H-passivated AlN(0001), neutral B atom on Al's site, fractional H surface coverage 0.75, slab supercell with 1.00 nm² surface area per side by ωB97M-V//r2SCAN+rVV10 (remark: r2SCAN+rVV10 missed its lab check) → segregation energy from the fifth atomic plane to a covered site in the topmost plane (negative means favourable) -0.96 eV, segregation energy from the fifth atomic plane to a 3-fold site in the topmost plane (negative means favourable) -1.28 eV, segregation energy from the fifth to the third atomic layer (negative if favorable) -0.20 eV
H-passivated GaN(000-1), neutral Sb atom on N's site, fractional H surface coverage 0.75, slab supercell with 1.05 nm² surface area per side by ωB97M-V//r2SCAN+rVV10 (remark: r2SCAN+rVV10 missed its lab check; includes a rearrangement of the surface) → segregation energy from the fifth atomic plane to a covered site in the topmost plane (negative means favourable) -2.57 eV, segregation energy from the fifth atomic plane to a 3-fold site in the topmost plane (negative means favourable) -4.72 eV, segregation energy from the fifth to the third atomic layer (negative if favorable) -0.71 eV